{"formula": "OH-terminated amorphous SiO2 (4.1 OH nm⁻²)", "case": "surface O atom (bonded to Si, and to Hf of the adsorbate; 0.7 Å below the adsorbate-free surface's top heavy atom) beside reacted Hf(OiPr)4 (split into C9H21HfO3 (on O) and C3H7O (on Si)), adsorption density 0.34 nm⁻²", "xc": "r²SCAN ΔSCF on r²SCAN+rVV10 geometries", "remark": "its lab check passed, but had no case like this; one small patch, and a learned potential made the glass; the surface is metastable, as it has a lower form; other products may be lower", "core-level O 1s binding energy (from the vacuum level of the adsorbate-free surface, calibrated to one measured line) [eV]": 536.11, "core-level O 1s binding-energy shift (relative to the substrate's own line) [eV]": -2.09, "initial-state part of the O 1s shift (relative to the substrate's own line) [eV]": -1.58, "final-state (screening) part of the O 1s shift (relative to the substrate's own line) [eV]": -0.51}